{"compound": "F-43m SiC(110) on Ia-3d Y3Al5O12(110)", "method": "r2SCAN+rVV10", "work of separation [J/m²]": 1.65, "interface dipole [eV]": 0.83}
{"compound": "spinel Sn3N4", "system": "point defect Si_N", "method": "r2SCAN with HSE06 band edges", "remark": "further charges may be stable", "transition level above valence band (+1/0) [eV]": 1.63}
{"compound": "MnW2B2", "space_group": "Immm", "method": "r2SCAN + spin-orbit coupling", "magnetic anisotropy constant [MJ/m³]": 1.40, "magnetic anisotropy energy [meV per magnetic atom]": 0.46, "magnetic anisotropy field [T]": 7.8, "magnetic hardness parameter": 2.93, "bound on the energy product [kJ/m³]": 41}
{"compound": "Sc2CF2", "space_group": "P-3m1", "system": "point defect C_F", "method": "r2SCAN+rVV10 with HSE06 band edges", "remark": "further charges may be stable", "transition level above valence band (+2/+1) [eV]": 0.80}
{"compound": "PaCe2O6", "space_group": "P-3m1", "method": "DFT-HSE06", "theoretical band gap [eV]": 0.24}
{"compound": "Ba2Y2O5", "space_group": "C2/m", "system": "K on Ba's site, in the growth that favours it most", "method": "r2SCAN with HSE06 band edges", "formation energy with Fermi level in mid gap [eV]": -0.41}
{"compound": "Au", "space_group": "Fm-3m", "method": "DFT-r2SCAN", "interband ε2 (2 eV)": 0.46}
{"compound": "SnAl2Ag2S6", "space_group": "C2/m", "system": "at T = 300 K", "method": "DFT-r2SCAN", "frequency below which heat is carried in 100 nm grains (50%) [cm-1]": 80, "frequency below which heat is carried in 100 nm grains (90%) [cm-1]": 215}
{"compound": "alpha-quartz-type GaAsO4", "system": "point defect O_i", "method": "r2SCAN with HSE06 band edges", "unpaired electrons (charge +1)": 1}
{"compound": "CoMnYC2", "space_group": "I-4m2", "method": "DFT-r2SCAN", "Curie Weiss temperature [K]": 72}
{"compound": "MgCoMn3O8", "space_group": "Cm", "method": "r2SCAN+U", "electron mass (at 20° from the normal to the bc plane) [m_e]": 1.0, "electron mass (along b) [m_e]": 1.3, "electron mass (at 20° from c) [m_e]": 2.2}
{"compound": "Sr2AlSiP", "space_group": "P21/m", "system": "holes", "method": "HSE06 + spin-orbit coupling", "Seebeck coefficient at 300 K (doping 1e+21 per cm³) [μV/K]": 18}